With transition-state theory with Eckart tunneling on ωB97M-V//ωB97X-D3(BJ), we obtain for the gas-phase abstraction Ir(EtCp)(cod) + CH3 → Ir(cyclo[CH2CH2CHCHCH2CHCHCH])(EtCp) + CH4 (cod: 1,5-cyclooctadiene) (remark: not checked against measurements) a log10 of the reaction probability per collision (100 °C, high-pressure limit) of -8.5, a log10 of the reaction probability per collision (200 °C, high-pressure limit) of -7.7, a log10 of the reaction probability per collision (300 °C, high-pressure limit) of -7.1 and a log10 of the reaction probability per collision (400 °C, high-pressure limit) of -6.7. With transition-state theory on r2SCAN+rVV10, we obtain for the reaction Mo(NMe2)4 → C8H23MoN4* + H* (by C-H scission; Mo(NMe2)4 = tetrakis(dimethylamido)molybdenum) on clean platinum (111) surface (1.07 nm² cell, gas at 10 Pa) (remark: this method missed its lab check on sticking probabilities; its electronic state is in doubt; with estimated vibrations) a log10 of the reaction probability per collision (250 °C) of 0.0. With transition-state theory on rev-vdW-DF2//r2SCAN+rVV10, we obtain for the reaction nPrCOOH → C4H7O* + O* + H* (in which further bonds part too; nPrCOOH = butanoic acid) on bare W(110) (1.13 nm² cell, gas at 10 Pa) (remark: this method missed its lab check on sticking probabilities; with estimated vibrations) a log10 of the reaction probability per collision (250 °C) of 0.0. Calculations on the gas-phase abstraction pathway from Ga(C2H5)3 + OH to Ga(C2H4)(C2H5)2 + H2O with transition-state theory with Eckart tunneling on ωB97M-V//ωB97X-D3(BJ) (remark: in ωB97M-V at 300 °C it's limited by collisions, so only an upper bound; overstated, as the saddle lies below the reactants) yield a log10 of the reaction probability per collision (100 °C, high-pressure limit) of 0.0, a log10 of the reaction probability per collision (200 °C, high-pressure limit) of 0.0, a log10 of the reaction probability per collision (300 °C, high-pressure limit) of 0.0 and a log10 of the reaction probability per collision (400 °C, high-pressure limit) of 0.0.